{"formula": "SbGaS2Se", "sg": "Cmc21", "xc": "r²SCAN+D3(BJ)", "mean atomic volume [Å^3/atom]": 25}
{"formula": "Sn3PbTe4 (tin lead telluride)", "sg": "Pm-3m, no. 221", "xc": "r²SCAN", "mean atomic volume [Å^3/atom]": 33}
{"formula": "Lu3O", "sg": "P63/mcm", "xc": "PBEsol", "mean atomic volume [Å^3/atom]": 21}
{"formula": "Nb-W compound NbW8", "sg": "I4/mmm, no. 139", "case": "under biaxial strain of -1.5% in the (001) plane", "xc": "PBEsol", "mean atomic volume [Å^3/atom]": 16}
{"formula": "Zr2O (zirconium oxide)", "sg": "P42/mnm, no. 136", "xc": "r²SCAN+SOC", "mean atomic volume [Å^3/atom]": 16}
{"formula": "CsLaPb2O6", "sg": "P4/mmm", "xc": "PBEsol", "mean atomic volume [Å^3/atom]": 16}
{"formula": "Fe5Sn2Si", "sg": "Cmmm", "xc": "PET-OMat-S (machine-learned potential)", "remark": "not the ground state", "mean atomic volume [Å^3/atom]": 13}
{"formula": "stannite Cu2MnS4Sn", "sg": "I-42m, no. 121", "case": "uniaxial [001] strain of -0.5%", "xc": "PBEsol", "mean atomic volume [Å^3/atom]": 20}